unsupported (111) nanosheet comprising 3 cationic layers of orthorhombic Pca21-Hf0.5Zr0.5O2, polar axis c, Hf and Zr in alternate planes, bare by HSE06 on r²SCAN+rVV10 geometries (remark: not checked against measurements) -> E_rel of the parent crystal (reference: bulk monoclinic P21/c) 66.5 meV per cation, vacuum level difference between the polar faces (positive minus negative) -0.94 eV
CCHCHC(C)O* → CHCHC* + CCO* on Rh(211) by harmonic transition-state theory on r²SCAN+rVV10//rev-vdW-DF2 (remark: the same calculation in rev-vdW-DF2 missed its lab check on barriers; the slab's lower magnetic state isn't used) -> log10 of the rate constant of the forward reaction in s⁻¹ at 200 °C 0.9, log10 of the rate constant of the forward reaction in s⁻¹ at 300 °C 3.1, log10 of the rate constant of the forward reaction in s⁻¹ at 400 °C 4.7, log10(k_rev/s⁻¹) at 300 °C, per site at unit coverages 0.8
amorphous InGaZnO4 (a-InGaZnO4), O atom (bonded to 1 In and 3 Zn; 2.92 Å from the defect) at an O vacancy (charge 0; the missing O was bonded to 2 Ga and 1 Zn; nearest metals Ga at 1.6 Å, Zn at 1.6 Å, Ga at 1.7 Å, Zn at 3.1 Å and In at 3.3 Å) by r²SCAN (remark: such values missed their lab check; a learned potential made the glass) -> ¹⁷O quadrupole coupling constant (C_Q) -1.87 MHz, EFG asymmetry parameter η 0.66
otherwise adsorbate-free GaN(11-20) surface, reaction C2H5* + H* → C2H6(g) (recombinative desorption) at two bonded surface atoms (Ga-C2H5 and N-H), 1.14 nm² cell by HSE06-D3(BJ)//r²SCAN+rVV10 (remark: r2SCAN+rVV10 missed its lab check on barriers) -> activation energy barrier (E_a) 2.11 eV, activation energy of the reverse reaction starting from the adsorbed products 1.51 eV
amorphous oxide with a metal composition of In:Ga:Zn = 2:1:1, Zn atom (neighbours O at 1.87, 1.93 and 2.04 Å; nearest metal Zn at 2.68 Å; 1.93 Å from the defect) at an O vacancy (charge +1; the missing O was bonded to 2 In and 2 Zn; nearest metals Zn at 1.8 Å, Zn at 1.9 Å, In at 2.0 Å, In at 2.4 Å and Ga at 3.7 Å) by r²SCAN (remark: not checked against measurements; a learned potential made the glass; it may ionize in a larger cell; the isotropic part lacks core polarization; this form is never the stable one in HSE06) -> Fermi contact term a_iso for ⁶⁷Zn 102 MHz, ⁶⁷Zn hyperfine principal value (smallest in magnitude) 95.0 MHz, ⁶⁷Zn hyperfine principal value (intermediate in magnitude) 100 MHz, largest-magnitude principal value of the ⁶⁷Zn hyperfine tensor 109 MHz
gaseous PdCp(OH), name: (cyclopentadienyl)(hydroxo)palladium by r²SCAN-D4//ωB97X-D3(BJ) (remark: a ground state's spin is unsure) -> triplet-to-singlet electronic energy change 0.19 eV
the gas-phase reaction SiH2(NEt2)2 → Si(NEt2)2 + H2 by PBE0-D3(BJ) (remark: the same calculation in ωB97M-V missed its lab check) -> enthalpy of activation at 298 K (one step) 284.4 kJ/mol, ΔS‡ (298 K, 1 bar), one step -4 J/(mol K)
Pd (Fm-3m), O migration by the interstitial mechanism, under 1 bar each of H2O and H2, as if the solution stayed dilute and no compound formed by r²SCAN+rVV10 + harmonic transition-state theory on rescaled r²SCAN geometries and vibrations (remark: the same calculation in r2SCAN missed its lab check on diffusivities; run without spin, though r2SCAN would give the crystal moments) -> log10 permeability in atoms/(m·s) at 100 °C -27.7, log10 permeability in atoms/(m·s) at 400 °C -6.2, log10 permeability in atoms/(m·s) at 800 °C 4.0
diamond cubic silicon, C_i–Pt_Si center, charge -1, spin 1/2, about Cs symmetry, nucleus: Pt with 5 Si at 2.35 to 2.51 Å, part of the defect, 3.47 Å from the atom with the most spin by r²SCAN on HSE06 geometries -> spin density integrated over the atom's Voronoi cell 0.003 electrons
the gas-phase reaction Hf(MeCp)2Me(OMe) → Hf(MeCp)2Me + OMe by r²SCAN-D4//PBE0-D3(BJ) (remark: not checked against measurements) -> bond dissociation enthalpy, ΔH_298 426.0 kJ/mol
complexation reaction [Si(OH)4] + C2H5NO2 ⇌ [Si(C2H4NO2)(OH)3] + H2O in aqueous medium, ligand, in any protonation state: acetohydroxamate by r²SCAN-D4/SMD//B3LYP-D4 with no outer waters (remark: not checked against measurements, and ωB97M-V/SMD's mean absolute error on binding constants is 8.1 log units) -> log K value for the reaction at 25 °C -1.8
amorphous SiO2 with 4.1 OH per nm², bis(ethylcyclopentadienyl)ruthenium adsorbed on a full inhibitor layer of trimethoxy(phenyl)silane (bound by SiPh(OMe)3 + H* → SiC8H11O2* + CH4O; 2.1 per nm²), less one molecule per cell,, 1.45 nm² cell by transition-state theory on HSE06-D3(BJ)//r²SCAN+rVV10 (remark: not checked against measurements; one patch of a glass that a learned potential made; the reference layer relaxed to a lower form; the slab has a lower form; with estimated vibrations) -> Arrhenius desorption activation energy of the intact molecule at 250 °C 0.94 eV, log10 k_des (k_des in s⁻¹) for desorption of the intact molecule at 150 °C 7.0, log10 k_des (k_des in s⁻¹) for desorption of the intact molecule at 250 °C 9.2, log10 k_des (k_des in s⁻¹) for desorption of the intact molecule at 350 °C 10.6